Computed values

1. amorphous indium gallium zinc oxide with an atomic ratio of In:Ga:Zn = 1:3:2, interstitial H (charge -1): r2SCAN (remark: not checked against measurements; a learned potential made the glass; without the cell's charged background, about 0.2 eV higher per unit of positive charge; with the core hole its sign may differ; some sites aren't minima in HSE06; some sites include a lasting rearrangement of the glass; most sites probably have a lower form) initial-state O 1s binding energy shift (averaged over O atoms within 4 Å of the defect, relative to the same atoms in the defect-free structure, mean of 31 sites) -0.12 eV, initial-state chemical shift of the O 1s binding energy (average for neighbouring O atoms up to 4 Å from the defect, relative to their own defect-free values, lower end of the range over 31 sites) -0.30 eV, maximum over 31 defect sites of the mean initial-state O 1s core-level binding-energy shift of O atoms within 4 Å of the defect, relative to the same atoms without the defect 0.03 eV
2. AlH3 adsorbed on the Al-terminated NiAl(100) surface: RPBE//rev-vdW-DF2 (remark: the same calculation in rev-vdW-DF2 missed its lab check) adsorption energy E_ads (negative = bound) -2.38 eV, formation energy with respect to solid Al and gas-phase H2 -1.09 eV
3. h-BN [P63/mmc], Si on B's site, net spin 0 μB at charge +1 and 1 μB at charge 0: HISS (remark: such values missed their lab check) vertical photoionization energy for electron emission from charge state 0 4.25 eV, vertical transition energy for radiative hole capture, initial charge state 0 2.01 eV
4. the reaction Rh(MeCp)(chd)* → Rh(cyclo[CH2CHCHCHCHCH])(MeCp)* + H* on Rh(211) precovered with 1.7 (MeCp) per nm², 1.78 nm² cell, chd: 1,3-cyclohexadiene: optB88-vdW//rev-vdW-DF2 (remark: the same calculation in rev-vdW-DF2 missed its lab check on clean surfaces' barriers; an adsorbed state may be short-lived; the layer has a lower arrangement that the search missed; the barrier may be too high, as the path starts above the reactants' lowest state; the saddle has no imaginary mode on a rigid slab; DFT didn't follow the whole path) energy barrier for the surface reaction from the adsorbed initial state 1.23 eV
5. cubic rocksalt (B1) Al0.67Sc0.33N with magnesium and silicon substituting 2.08% and 2.08% of the cations, respectively, unstressed, disorder represented by a single Al30Sc16SiMgN48 quasirandom cell: r2SCAN+rVV10 V/N_cation 18.71 Å^3
6. theta-Al2O3 [C2/m], Si on Al's site, charge 0, spin 1/2, on the Al site with 4 O at a mean 1.77 Å, about C1 symmetry, nucleus: O with 3 Al at 1.77 to 1.85 Å, 3.22 Å from the atom with the most spin: r2SCAN on HSE06 geometries (remark: this charge is never the stable one) ¹⁷O CQ 2.73 MHz, local spin population from Voronoi analysis 0.036 electrons
7. w-aluminum nitride, S on the N site complexed with a N vacancy (S_N–V_N), charge -1, spin 1/2, about C1 symmetry, nucleus: S with 4 Al at 2.21 to 2.33 Å, part of the defect, 3.46 Å from the atom with the most spin: DD-PBE0 on HSE06 geometries local spin population from Voronoi analysis 0.012 electrons
8. clean adatom-covered Ge(111)-(2×2) surface, reaction Ge2H6(g) → Ge2H5* + H* (dissociative adsorption; Ge2H5 goes to the Ge adatom and H to the Ge rest atom) at an adatom and the nearest rest atom (bare Ge and bare Ge), cell cross-section 1.66 nm² parallel to the surface: rev-vdW-DF2//r2SCAN+rVV10 (remark: not checked against measurements) adsorption energy of the reactant before it reacts (negative values mean binding) -0.35 eV, energy of the product relative to the separated reactants -0.85 eV